DFT results

W$_{2}$O$_{2}$(PO$_{4}$)(P$_{2}$O$_{7}$) (P2$_{1}$/c) | HSE06 hybrid DFT | sizes of the largest moments within atomic spheres (W): 0.32 μB
LaPtZnGe$_{2}$ (P4/nmm) | r2SCAN meta-GGA | unscreened plasma energy of free electrons: 4.42 eV | least unscreened plasma energy over polarisations: 2.42 eV | lowest plasmon: 13.66 eV | sunlight absorbed by an opaque piece: 44 % | daylight through a 10 nm film: 23 % | width of hyperbolic range: 0.00 eV
CsMn$_{2}$SnBr$_{8}$ (P-3) | r2SCAN+U+rVV10 shifted to the HSE06 gap | refractive index at long wavelengths: 2.08 | electronic permittivity: 4.31 | refractive index at 589 nm: 2.05 | birefringence at long wavelengths: 0.062 | birefringence at 589 nm: 0.480 | onset of direct absorption at 1 per μm: 1.46 eV
SnVTe$_{4}$ (C2/m) | r2SCAN+rVV10 | mean Bader charge (Sn): 0.80 e | mean Bader charge (V): 1.16 e | mean Bader charge (Te): -0.49 e
Pd$_{3}$Cu$_{2}$Zn (P-3m1) | r2SCAN meta-GGA | unscreened plasma energy of free electrons: 5.52 eV | least unscreened plasma energy over polarisations: 5.46 eV | plasmonic quality −ε1/ε2 at 633 nm: 0.45 | sunlight absorbed by an opaque piece: 36 % | daylight through a 10 nm film: 25 % | width of hyperbolic range: 0.00 eV
Na2CeInSe4 (P2/m) | HSE06 hybrid DFT | calculated least direct gap: 1.43 eV
Ru2HfIn (Fm-3m) | r2SCAN meta-GGA (remark: metallic, and in good metals electrons carry most of the heat) | electronic thermal conductivity by Wiedemann Franz at 300 K: 25 W/(m K) | bulk over shear modulus: 2.30 | longitudinal sound speed: 5.03 km/s | transverse sound speed: 2.64 km/s | mean sound speed: 2.96 km/s | Debye temperature: 345 K | minimum lattice thermal conductivity: 0.88 W/(m K)
Y$_{3}$Pt$_{3}$Ga$_{8}$ (C2/m) | r2SCAN meta-GGA | mean Bader charge (Y): 1.71 e | mean Bader charge (Pt): -1.60 e | mean Bader charge (Ga): -0.04 e
Ag2Au2In (C2/c) | r2SCAN meta-GGA | nearest neighbours (Au–In): 2.89 Å | nearest neighbours (Ag–Au): 2.90 Å
ThOs$_{4}$P$_{12}$ (Im-3) | r2SCAN meta-GGA | electron density of states mass: 4.8 m_e | effective density of conduction states at 300 K: 2.6e+20 per cm³ | distance to the next conduction band: 0.10 eV | hole mass: 0.30 m_e | hole density of states mass: 0.29 m_e | effective density of valence states at 300 K: 3.9e+18 per cm³
CaCdSn (P-62m) | r2SCAN meta-GGA | interband ε2 (3 eV): 16 | interband ε2 (5 eV): 4.3
CrMnIrGa (F-43m) | r2SCAN meta-GGA | volume: 13.8 Å³/atom
SrCu$_{3}$P$_{2}$ (C2/m) | r2SCAN meta-GGA | reflectance (450 nm): 44 % | reflectance (550 nm): 44 % | reflectance (633 nm): 40 % | reflectance (650 nm): 40 %
Ho$_{3}$Cu$_{4}$Si$_{4}$ (Immm) | r2SCAN meta-GGA | absorption of a small sphere in water (400 to 700 nm): 12 μm²/μm³ | absorption of a small sphere in water (700 to 1350 nm): 5.0 μm²/μm³
Sn$_{4}$SbTeSe$_{2}$ (P2/m) | r2SCAN+rVV10 | plasma frequency: 4.14 eV | rms Fermi velocity: 6.86 ×10⁵ m/s | resistivity times mean free path: 21.4 ×10⁻¹⁶ Ω m² | lowest plasma frequency: 4.00 eV | highest plasma frequency: 4.21 eV | resistivity times mean free path along best axis: 20.4 ×10⁻¹⁶ Ω m²
YSc$_{3}$Se$_{4}$ (Cmmm) | r2SCAN meta-GGA | resistivity times mean free path along worst axis: 11.1 ×10⁻¹⁶ Ω m²